{"compound": "RuLa3N4F", "space_group": "I4/mcm", "method": "r2SCAN+rVV10", "density [g/cm³]": 7.33, "energy above competing phases [meV/atom]": 134, "cohesive energy [eV/atom]": 5.97, "states at Fermi level [per eV per atom]": 0.28}
{"compound": "rock-salt MgSe", "space_group": "Fm-3m", "method": "r²SCAN", "density [g/cm³]": 4.18, "energy above competing phases [meV/atom]": 11, "cohesive energy [eV/atom]": 3.58, "experiment": "density = 4.21 g/cm³ (rock salt); MgSe (phase not stated): cohesive energy = 662 kJ/mol (heats of formation)"}
{"compound": "V2F5", "space_group": "C2/c", "method": "r²SCAN", "density [g/cm³]": 3.76, "energy above competing phases [meV/atom]": 42, "cohesive energy [eV/atom]": 5.10}
{"compound": "MoZr2N2", "space_group": "P4/nmm", "method": "PBEsol", "density [g/cm³]": 8.05, "energy above competing phases [meV/atom]": -3, "states at Fermi level [per eV per atom]": 0.20}
{"compound": "W2O5", "space_group": "C2/c", "method": "r2SCAN+U", "density [g/cm³]": 9.02, "energy above competing phases [meV/atom]": 59}
{"compound": "Sc2GaAl5", "space_group": "P4/mmm", "method": "r²SCAN", "density [g/cm³]": 3.61, "energy above competing phases [meV/atom]": 0, "cohesive energy [eV/atom]": 4.09, "states at Fermi level [per eV per atom]": 0.30}
{"compound": "AlRhO3", "space_group": "P63/mmc", "method": "r²SCAN", "density [g/cm³]": 6.04, "energy above competing phases [meV/atom]": -18, "cohesive energy [eV/atom]": 5.63}
{"compound": "InHf2C MAX phase", "method": "r²SCAN", "density [g/cm³]": 11.44, "energy above competing phases [meV/atom]": -37, "cohesive energy [eV/atom]": 6.55, "states at Fermi level [per eV per atom]": 0.23, "experiment": "density = 11.57 g/cm³ (theoretical density from lattice parameters)"}